First-principles data

* manganese metasilicate (space group Pbcn), at 300 K: r²SCAN+U κ_lat 2.3 W/mK, lattice thermal conductivity without isotope scattering 2.3 W/mK, lattice thermal conductivity κ_L for 100 nm grains 2.1 W/mK, phononic thermal diffusivity 0.93 mm²/s, heat capacity at constant volume (C_v) 2.44 MJ/(m³ K), heat-capacity-weighted anharmonic linewidth (% of frequency) 3.5
* BaCe2O4 (space group Pnma), at 300 K: r²SCAN+U κ_lat 2.6 W/mK, lattice thermal conductivity without isotope scattering 2.6 W/mK, lattice thermal conductivity κ_L for 100 nm grains 2.1 W/mK, phononic thermal diffusivity 1.2 mm²/s, heat capacity at constant volume (C_v) 2.11 MJ/(m³ K), heat-capacity-weighted anharmonic linewidth (% of frequency) 3.7
* CaSb2Te4 (space group R-3m), at 300 K: r²SCAN+rVV10 κ_L,a 2.7 W/mK, lattice thermal conductivity κ_l in the b direction 2.7 W/mK, κ_L along c 0.90 W/mK
* Ba2NbWN5 (space group Cmc21), at 300 K: r²SCAN κ_L,a 6.6 W/mK, lattice thermal conductivity κ_l in the b direction 1.7 W/mK, κ_L along c 2.3 W/mK